[MEAM (force field)] B2 CoFe in Pm-3m, cubic, -2% equibiaxial strain in (001): lowest Γ-point phonon frequency excluding acoustic modes (imaginary reported as negative) = 285.8 cm^-1
[PET-MAD-S 1.6 (machine-learned potential)] CsKPtCl3Br3 in R3m, rhombohedral: lowest Γ-point phonon frequency excluding acoustic modes (imaginary reported as negative) = 30.67 cm^-1
[DFT (r2SCAN)] hcp Ir in P63/mmc: lowest Γ-point phonon frequency excluding acoustic modes (imaginary reported as negative) = 123.7 cm^-1
[MACE-MPA-0 (machine-learned potential)] 1T-TiTe2 in P-3m1: lowest Γ-point phonon frequency excluding acoustic modes (imaginary reported as negative) = 86.88 cm^-1
[MACE-MPA-0 (machine-learned potential)] CaPbGe2O6 in P4/mmm, tetragonal: lowest Γ-point phonon frequency excluding acoustic modes (imaginary reported as negative) = -104.7 cm^-1
[PET-OMat-S (machine-learned potential)] InScAlN3 in P3m1, trigonal: lowest Γ-point phonon frequency excluding acoustic modes (imaginary reported as negative) = 63.18 cm^-1
[DFT (r2SCAN)] NiNbMo2 in Fm-3m: lowest Γ-point phonon frequency excluding acoustic modes (imaginary reported as negative) = 103.4 cm^-1
[DFT (LDA)] GeSi2 in C2/m, monoclinic: lowest Γ-point phonon frequency excluding acoustic modes (imaginary reported as negative) = 103.6 cm^-1
[DFT (PBE)] TaVN2 in P-3m1, trigonal: lowest Γ-point phonon frequency excluding acoustic modes (imaginary reported as negative) = 205.8 cm^-1
[DFT (r2SCAN)] cubic VC, -1% equibiaxial strain in (001): lowest Γ-point phonon frequency excluding acoustic modes (imaginary reported as negative) = 520.3 cm^-1
[DFT (PBEsol)] Ga in Cmce, +3.6% biaxial strain in the (100) plane: lowest Γ-point phonon frequency excluding acoustic modes (imaginary reported as negative) = 71.95 cm^-1
[DFT (PBE)] purple plague (AuAl2) in Fm-3m, cubic, +1.6% uniaxial deformation along [001], cell otherwise fixed: lowest Γ-point phonon frequency excluding acoustic modes (imaginary reported as negative) = 210.8 cm^-1
[SevenNet-l3i5 (machine-learned potential)] GeSn3Si2N8 in C2, monoclinic: lowest Γ-point phonon frequency excluding acoustic modes (imaginary reported as negative) = 91.22 cm^-1
[PET-OMat-S (machine-learned potential)] Hf2SiRuN4 in Pmmm, orthorhombic: lowest Γ-point phonon frequency excluding acoustic modes (imaginary reported as negative) = -294.8 cm^-1
[DFT (r2SCAN)] CeO in Fm-3m, -1.5% biaxial strain in the (111) plane: lowest Γ-point phonon frequency excluding acoustic modes (imaginary reported as negative) = 366.4 cm^-1
[DFT (PBEsol)] SiMoO5 in Amm2: lowest Γ-point phonon frequency excluding acoustic modes (imaginary reported as negative) = 114.7 cm^-1
[PET-MAD-S 1.6 (machine-learned potential)] In2AlP2Sb in I-4m2, tetragonal: lowest Γ-point phonon frequency excluding acoustic modes (imaginary reported as negative) = 47.40 cm^-1
[optB88-vdW] half-Heusler YPtBi: lowest Γ-point phonon frequency excluding acoustic modes (imaginary reported as negative) = 114.6 cm^-1
[DFT (PBE)] CsBa2AsCl2 in P-6m2, hexagonal, +2.25% uniaxial deformation along [11-20], cell otherwise fixed: lowest Γ-point phonon frequency excluding acoustic modes (imaginary reported as negative) = 20.47 cm^-1
[DFT (PBEsol)] BaAlSn in P-6m2, hexagonal, same cell size and shape as BaAlGe: lowest Γ-point phonon frequency excluding acoustic modes (imaginary reported as negative) = -69.27 cm^-1
[rev-vdW-DF2] LiCl in I4/mmm: lowest Γ-point phonon frequency excluding acoustic modes (imaginary reported as negative) = 103.0 cm^-1
[SevenNet-l3i5 (machine-learned potential)] Li2TaNbO6 in P4/m, tetragonal: lowest Γ-point phonon frequency excluding acoustic modes (imaginary reported as negative) = -207.7 cm^-1
[DFT (PBE)] GeF2 in Pnma, orthorhombic: lowest Γ-point phonon frequency excluding acoustic modes (imaginary reported as negative) = -96.46 cm^-1, average electronic part of the relative permittivity = 2.788, zero-frequency electronic refractive index (directional average) = 1.670
[SevenNet-l3i5 (machine-learned potential)] MoS2, 2D form, uniaxial strain of +0.5% in the sheet plane, transverse to the shortest primitive vector: lowest Γ-point phonon frequency excluding acoustic modes (imaginary reported as negative) = 244.9 cm^-1